Simulation summary

2H-MoTe2 (P63/mmc, No. 194), -3% biaxial strain in the (0001) plane by r2SCAN+rVV10 => out-of-plane strain normal to (0001) 1.619 %
Mg7 S2 Se3 Te2 (R3m, No. 160), +1% biaxial strain in the (0001) plane by DFT-PBEsol => out-of-plane strain normal to (0001) -0.806 %
Be1 Cd2 Te4 Zn1 (R3m, No. 160), +1% biaxial strain in the (0001) plane by DFT-HSE06 => out-of-plane strain normal to (0001) -0.622 %
Mg4 S3 Se2 Zn1 (R3m, No. 160), -0.5% biaxial strain in the (0001) plane by DFT-r2SCAN => out-of-plane strain normal to (0001) 0.363 %
rhombohedral perovskite LaGaO3, +2.4% biaxial strain in the (0001) plane by DFT-r2SCAN => out-of-plane strain normal to (0001) -1.441 %
Ga1 In3 N7 Sc3 (R3m, No. 160), -0.5% biaxial strain in the (0001) plane by DFT-r2SCAN => out-of-plane strain normal to (0001) 0.233 %
InAl3N4 (R3m), +3.6% biaxial strain in the (0001) plane by DFT-PBEsol => out-of-plane strain normal to (0001) -1.555 %
Hf1 Mo1 S3 Te1 (P3m1, No. 156), +1.6% biaxial strain in the (0001) plane by r2SCAN+rVV10 => out-of-plane strain normal to (0001) -0.696 %
F6 Li1 Tl1 Zr1 (P312, No. 149), +1.5% biaxial strain in the (0001) plane by DFT-r2SCAN => out-of-plane strain normal to (0001) -1.630 %
Al1 Ga3 In1 N5 (R3m, No. 160), -0.8% biaxial strain in the (0001) plane by DFT-HSE06 => out-of-plane strain normal to (0001) 0.362 %
Hf3 Pt1 S3 Se5 (P3m1, No. 156), +1% biaxial strain in the (0001) plane by r2SCAN+rVV10 => out-of-plane strain normal to (0001) -0.688 %
Mn (R-3m, No. 166), -2% biaxial strain in the (0001) plane by DFT-r2SCAN => out-of-plane strain normal to (0001) 1.248 %
Cd3 Mg3 Se2 Te4 (P3m1, No. 156), -0.5% biaxial strain in the (0001) plane by DFT-r2SCAN => out-of-plane strain normal to (0001) 0.414 %
Ga1 In1 N2 (R3m, No. 160), +1% biaxial strain in the (0001) plane by DFT-r2SCAN => out-of-plane strain normal to (0001) -0.533 %
Hf1 Se2 (R-3m, No. 166), -1.5% biaxial strain in the (0001) plane by HSE06+D3 => out-of-plane strain normal to (0001) 0.618 %
S1 Te1 W1 (P-3m1, No. 164), +0.8% biaxial strain in the (0001) plane by r2SCAN+D3(BJ) => out-of-plane strain normal to (0001) -0.334 %
dolomite-type SrMgC2O6, +1% biaxial strain in the (0001) plane by DFT-r2SCAN => out-of-plane strain normal to (0001) -1.174 %
Ag2TlBiCl6 (R3), +1% biaxial strain in the (0001) plane by DFT-r2SCAN => out-of-plane strain normal to (0001) -1.498 %
Mo1 Se3 Te1 Zr1 (P3m1, No. 156), -1% biaxial strain in the (0001) plane by r2SCAN+rVV10 => out-of-plane strain normal to (0001) 0.582 %
trigonal BaSi2 (P-3m1), -0.75% biaxial strain in the (0001) plane by DFT-r2SCAN => out-of-plane strain normal to (0001) 0.529 %
NaInSe2 (P-3m1), -3% biaxial strain in the (0001) plane by DFT-r2SCAN => out-of-plane strain normal to (0001) 1.509 %
Cd2 Hg2 Mg1 Te5 (R3m, No. 160), +1% biaxial strain in the (0001) plane by DFT-r2SCAN => out-of-plane strain normal to (0001) -0.802 %
Cu2 In1 La1 O4 (P-3m1, No. 164), +1.5% biaxial strain in the (0001) plane by DFT-HSE06 => out-of-plane strain normal to (0001) -1.038 %
Hf3 Pt1 Se8 (P-3m1, No. 164), +0.8% biaxial strain in the (0001) plane by r2SCAN+D3(BJ) => out-of-plane strain normal to (0001) -0.515 %